## Rh4Mn2TiSb3 [#44]
r2SCAN+rVV10 results
mass density: 8.89 g/cm3
cohesive energy per atom: 4.97 eV atom⁻¹
Fermi-level density of states: 0.262 per eV per atom

## Pd5Li4O12 [#15]
HSE results
calculated bandgap energy: 2.5 eV

## rutile WO2 [P42/mnm]
r²SCAN results
magnetic moment per atom: 0.0 μ_B/atom

## Ir5Ce [#191]
GGA-PBE results
mass density: 17.26 g/cm3
energy relative to competing phases: 62 meV/atom
cohesive energy per atom: 7.18 eV atom⁻¹
Fermi-level density of states: 1.28 per eV per atom

## Ga2Tc2MoGe4 [#107]
PET-MAD, harmonic (on a structure that the potential relaxed and DFT didn't) results
wavenumber of the lowest-lying q = 0 optical phonon computed with an ML potential (negative for an unstable mode): 91 1/cm
highest Γ-point phonon frequency without LO-TO splitting (machine-learning potential): 264 1/cm
lowest cell-doubling zone-boundary phonon frequency (MLIP, imaginary modes shown as negative): 49 1/cm
largest imaginary phonon frequency from a machine-learning potential (given as negative, 0 if none): 0 1/cm
MLIP maximum phonon frequency: 276 1/cm
⟨ω_ph⟩ (ML potential): 178 1/cm

## Co2Cs5O7 [#2]
r2SCAN+U results
largest atomic magnetic moment: 2.85 μ_B
μ_0M_s: 0.00 T
FM stabilisation energy against the most favourable competing order: -261 meV per magnetic atom

## AlPt4Si [#141]
r²SCAN results
magnetic moment per atom: 0.0 μ_B/atom

## IrRuYB2 [#22]
GGA-PBE results
volume: 15 A^3/atom

## Cd2Cu2Ba2S5 [#12]
r²SCAN results
mass density: 5.13 g/cm3
energy relative to competing phases: 9 meV/atom
cohesive energy per atom: 3.86 eV atom⁻¹

## ZrIn2Br6 [#87]
r2SCAN+rVV10 results
volume: 31 A^3/atom

## alpha-NaFeO2-type CeKS2
r²SCAN results
calculated bandgap energy: 0.9 eV

## BaCoTe2O6 [#4]
r2SCAN+U results
largest atomic magnetic moment: 2.55 μ_B
μ_0M_s: 0.00 T
FM stabilisation energy against the most favourable competing order: -6 meV per magnetic atom